When Cu2Ru2O5 in C2/m is calculated with r2SCAN meta-GGA, the heat of formation is -0.87 eV/atom. In the lab, Ba3N2 (phase not stated) shows a formation enthalpy of -90.7 kcal/mol (298 K). We ran r2SCAN meta-GGA on tribarium dinitride in C2/m and found that its heat of formation is -0.59 eV/atom. We ran r2SCAN+rVV10 on SiS3 in P21/c and found that its heat of formation is -0.48 eV/atom. When ThTiO4 in I41/a is calculated with r2SCAN meta-GGA, the heat of formation is -3.74 eV/atom. When BiSbCl8 in P2 is calculated with rev-vdW-DF2, the heat of formation is -0.90 eV/atom. When Ti4Fe3Zn5 in P-6m2 is calculated with r2SCAN meta-GGA, the heat of formation is -0.24 eV/atom. When NiPd2O5 in P-1 is calculated with r2SCAN+U, the heat of formation is -0.73 eV/atom. When B20 TcSi is calculated with r2SCAN meta-GGA, the heat of formation is -0.52 eV/atom. When Ta2Ni7Se in P4/nmm (no spin) is calculated with r2SCAN+rVV10, the heat of formation is -0.29 eV/atom. We ran r2SCAN+U+rVV10 on CoSbO3 in R-3 and found that its heat of formation is -1.44 eV/atom. When TaGa2Ge2 in P4mm (no spin) is calculated with r2SCAN meta-GGA, the heat of formation is 0.06 eV/atom. We ran r2SCAN meta-GGA on Y3ScSi3 in Cmcm and found that its heat of formation is -0.82 eV/atom.